Computed values

Within HSE06, NiGeO₂ [No. 62] is found to have a V/N of 15 Å³ per atom.

Within r²SCAN+DMFT at 600 K with U = 8 eV, paramagnetic, MgVO3 [Cmcm] (u: 8.0, double counting: following, kelvin: 600) is found to have a largest screened local moment along one axis from paramagnetic DMFT of 1.01 μ_B and a max. local √⟨m_z²⟩ (DMFT) of 1.56 μ_B.

Within r²SCAN+rVV10, (NH4)2(H3PO4)(SO4) [Pc] is found to have a total magnetic moment per atom of 0.0 Bohr magnetons per atom.

Within r²SCAN, Ca₂MnTaO₆ [No. 11] is found to have a theoretical min. direct gap of 0.78 eV.

Ca2SiS4 [Pnma] was studied in the RPA on formation and cohesion (on r²SCAN's orbitals), where its E_coh (RPA) equals 4.42 eV/atom and its RPA formation energy equals -1.78 eV/atom.

Within r²SCAN, Ba₂VO₄ [No. 14] (remark: the magnetic order is undecided) is found to have a largest local moment of 0.67 μ_B, a net magnetization of 0.10 T and a FM stabilisation energy against the most favourable competing order of 0.0 meV per magnetic atom.

Within HSE06, BaB₄S₇ [No. 31] is found to have a ΔH_f of -0.8 eV/atom.

Within r²SCAN, the (010) surface of La3Th3Si4 [Amm2] is found to have a work function φ of 2.7 eV.

cubic barium difluoride was studied in diffusion Monte Carlo on cohesion (with LDA's fixed nodes, against r²SCAN), where its cohesive energy correction ΔE_coh from diffusion quantum Monte Carlo equals -0.04 eV/atom.

hexagonal delafossite copper scandium oxide was studied in r²SCAN, where its ΔH_f equals -2.6 eV/atom.

Within r²SCAN, a Sc₄IrAl₃(112) slab [No. 47] is found to have a work function φ of 3.8 eV.

Within r²SCAN, ZrW₇ [No. 229] is found to have a modulus of elasticity in shear of 127 GPa and an E of 332 GPa.